PBEsol on rescaled r2SCAN geometries run on Ta2Si (I4/mcm, No. 140), unsupported 0.72-nm-thick nanosheet with (100) faces, made, 7-atomic-layer slab with two Si-terminated surfaces finished: density of states at the Fermi level = 0.686 states/(eV atom)
RPBE on rescaled r2SCAN geometries run on Mo3Si (Pm-3n), free-standing 1.12 nm thick (110) film, 13 atomic layers, both faces Si-terminated finished: density of states at the Fermi level = 0.537 states/(eV atom)
PBEsol on rescaled r2SCAN geometries run on NbP (I41md, No. 109), unsupported 0.67-nm-thick nanosheet with (100) faces, made, 4 atomic planes, ordered array of 2.6 Cl adatoms per nm² on the upper surface finished: DOS at E_F per conductor atom = 0.568 states/(eV atom)
LDA on PBEsol geometries run on Cu (Fm-3m, No. 225), nickel atoms randomly occupying copper lattice sites, defect-to-lattice-site ratio 5.8:100 finished: density of states at the Fermi level = 0.32 states/(eV atom)